{"formula": "SrMnBi2", "sg": "#139", "case": "dilute limit of Sn doping", "xc": "r2SCAN+rVV10", "remark": "it replaces Bi; with a chemical potential of -0.29 eV for the replaced atom", "solution energy E_sol (elemental solute reference) [eV]": 0.14}
{"formula": "CaSc2TiO6", "sg": "#146", "case": "V_Sc, Wyckoff site 3a, x = 0, y = 0, z = 0.72", "xc": "r2SCAN with HSE06 band edges", "remark": "further charges may be stable", "zero-phonon transition energy for electron capture by the q = 0 defect [eV]": 3.60, "lattice reorganization energy λ (e⁻ capture, initial q = 0) [eV]": 1.32, "avg. phonon energy (e⁻ capture at q = 0) [meV]": 89, "S (Huang–Rhys, lower bound) for e⁻ capture at q = 0": 14.8, "classical activation energy for non-radiative electron capture by a centre of charge 0 [eV]": 0.99, "emission peak energy for radiative electron capture in charge state 0 [eV]": 2.29}
{"formula": "SiAs4Se8", "sg": "#216", "case": "N_Se, 16e site (0.12, 0.12, 0.12)", "xc": "r2SCAN+rVV10 with HSE06 band edges", "acceptor level (−1/0) above E_v [eV]": 0.01, "acceptor level (−1/0) below E_c [eV]": 1.02}
{"formula": "NbxTa1−xS3 (x = 0.722)", "sg": "#11", "case": "random solid solution", "xc": "r2SCAN+rVV10", "formation energy per atom [eV per atom]": -0.97}
{"formula": "C12H6Li2O4", "sg": "#14", "case": "(001) surface, outermost layer H, subsurface O", "xc": "r2SCAN+rVV10", "surface energy [J/m²]": 0.26}
{"formula": "ordered ZnSe0.25S0.75", "sg": "#160", "case": "F_S, Wyckoff site 3a, x = 0, y = 0, z = 0.56", "xc": "HSE06 hybrid DFT", "transition level (−1/+1) above E_v [eV]": 2.14, "transition level (−1/+1) below E_c [eV]": 0.58}
{"formula": "Mg3Au", "sg": "#194", "case": "(10-10) surface, outermost layer Mg2Au, subsurface Mg2Au", "xc": "r2SCAN meta-GGA", "vacuum work function [eV]": 3.61}
{"formula": "InN", "sg": "F-43m", "case": "Nd substitutional on In, in equilibrium with the phases into which the crystal would decompose", "xc": "r2SCAN with HSE06 band edges", "ΔH_f (E_F = E_VBM + E_g/2) [eV]": 0.83}